First-principles data

Crystal  Symmetry  Case  Method  Remark  Result
V$_{2}$TiSe$_{6}$  -  neutral vanadium monovacancy in a sheet, 27-atom supercell  HISS  doubtful: this k-mesh is coarse for a metal  WF 6.05 eV
Au$_{2}$ScMgSi$_{2}$  No. 187  (11-20) facet, film 8.4 angstroms in thickness  DFT-HSE06  doubtful: it includes the strain energy of another functional's geometry  specific surface energy 1.41 J/m2
HfSe$_{3}$  No. 11  two-dimensional crystal, thickness of 3 layers  r2SCAN+D3(BJ)  -  E$_{vac}$ − E$_{CBM}$ 4.98 eV
ordered Ge$_{0.5}$Si$_{4.5}$C  No. 25  -  DFT-r2SCAN  -  unit-cell edge length a 3.602 angstrom; length of lattice vector b 3.603 angstrom; unit-cell parameter c 15.30 angstrom
ZrPt2S2Se4  Cm  sheet, 4 layers  r2SCAN+D3(BJ)  -  harmonic mean of the directional hole effective masses 2.171 mₑ
NaBa3BiO6  R-3c  N substituting for O, 1 in 24  DFT-HSE06  -  unit-cell edge length a 10.40 angstrom; unit-cell parameter c 12.14 angstrom; mean distance between the dopant and the closest atom 2.171 angstrom; relative change in volume per atom 0.546 %
GaIn$_{2}$P$_{2}$As  No. 119  (100) facet, film 8.2 angstroms in thickness  MVS  -  computed minimum direct band gap 1.933 eV
Ag$_{5}$Pt$_{2}$Ni$_{2}$  No. 71  -  SevenNet-l3i5 (machine-learned potential)  -  aggregate shear-wave velocity V$_{S}$ 1.591 km s⁻¹; Debye temperature from elastic constants 212.2 K
AlGaYLa  No. 216  -  DFT-r2SCAN  -  unit-cell edge length a 7.387 angstrom
VSrBaO$_{4}$  No. 63  -  DFT-PBEsol  -  computed electronic band gap 0.00 eV
Ge$_{7}$SSe$_{2}$Te$_{4}$  No. 8  As on the Te site (site 2 of 4), 1 out of 12  PET-OMAD-S (machine-learned potential)  doubtful: it relaxed to a cell whose proportions differ from the given one's by over 8%  substitutional energy 0.35 eV
double perovskite OsFeCa$_{2}$O$_{6}$  -  -  r2SCAN+rVV10  doubtful: the run may have ended in a false, metastable or unconverged electronic or spin state  net magnetic moment μ 0.79 Bohr magnetons per atom
In$_{3}$Ir  No. 63  -  DFT-r2SCAN  -  DOS within ~0.4 eV of E$_{F}$ 0.367 states/eV per atom
Rh$_{2}$PrSi$_{2}$  No. 139  (100) facet, film 6.1 angstroms in thickness  DFT-PBEsol  -  net magnetic moment μ 0.48 Bohr magnetons per atom
InSbSe$_{3}$  No. 36  -  rVV10  doubtful: the gap is so narrow that the bands may be inverted  m$_{e}$* 0.22 mₑ
Re$_{2}$Mo$_{3}$S$_{10}$  No. 8  -  BEEF-vdW  -  computed electronic band gap 0.00 eV
Hf2As  P31m  Pb substituting for As (site 1 of 2), 1 in 9  r2SCAN+rVV10  -  DOS within ~0.4 eV of E$_{F}$ 0.583 states/eV per atom
BaO  -  (10-10)-cut slab, film thickness ~8 Å  SCAN+rVV10  -  computed minimum direct band gap 2.069 eV
Al$_{3}$La$_{3}$Si  No. 44  -  DFT-r2SCAN  -  V/N 27.0 Å³ per atom
Cr3Mn4  I4/mmm  -  DFT-r2SCAN  doubtful: a missing or small moment may come from starting with too little spin, or none  formation energy per atom 0.40 eV per atom
SrMgSn  Pnma  (001) surface, 8.7 Å film  DFT-HSE06  -  valence band maximum below the vacuum level 2.60 eV
YSeF  No. 194  Te on the Se site, 1 out of 18  EV93  -  computed largest energy gap near the Fermi level 1.993 eV; computed HOMO-LUMO energy gap ΔE$_{HL}$ 1.993 eV
NiCo$_{2}$Mo  No. 119  (100) facet, film 7.1 angstroms in thickness  DFT-PBEsol  -  WF 4.76 eV
CuIr$_{2}$Mg$_{3}$  No. 65  (100) facet, film 8.6 angstroms in thickness  DFT (LDA)  doubtful: it includes the strain energy of another functional's geometry  specific surface energy 1.83 J/m2
HgCu$_{2}$SiS$_{2}$Se$_{2}$  No. 5  neutral S monovacancy, 32-atom supercell, referenced to the pure elements  DFT-PBEsol  -  formation energy E$_{f}$ 1.98 eV
VAu  P21/m  (100) surface, 5.5 Å film  DFT-r2SCAN  -  DOS within ~0.2 eV of E$_{F}$ 0.864 states/eV per atom
Co$_{4}$Rh  No. 139  -  DFT-r2SCAN  -  DOS within ~0.2 eV of E$_{F}$ 0.788 states/eV per atom; DOS spin polarization near E$_{F}$ -62.84 %; maximum local spin moment 2.050 μ_B
ordered Sn$_{0.25}$Ge$_{0.625}$Si$_{0.125}$  No. 25  neutral antisite Sn on the Ge sublattice (site 1 of 5), 32-atom supercell  PBEsol0  -  computed largest energy gap near the Fermi level 0.655 eV; computed HOMO-LUMO energy gap ΔE$_{HL}$ 0.655 eV
Bi$_{2}$In$_{3}$Ba  No. 12  (110) facet, film 10.6 angstroms in thickness  v2-sregTM  -  computed electronic band gap 0.00 eV
KFeCl3  C2/m  -  SevenNet-0 (machine-learned potential)  -  G$_{H}$ 4.45 GPa; Young's modulus (Voigt–Reuss–Hill average) 11.75 GPa; Poisson's ratio ν$_{H}$ in the Hill approximation 0.320; aggregate compressional wave velocity V$_{P}$ 2.686 km s⁻¹; aggregate shear-wave velocity V$_{S}$ 1.382 km s⁻¹; Debye temperature from elastic constants 150.5 K
Sn3Ge5Te8  Cm  -  DFT (LDA)  doubtful: it includes the strain energy of another functional's geometry  formation energy per atom -0.12 eV per atom
GaV$_{2}$C  No. 194  Y on the vanadium site, 6.25% Y substitution  r2SCAN+SOC  -  DOS within ~0.4 eV of E$_{F}$ 0.553 states/eV per atom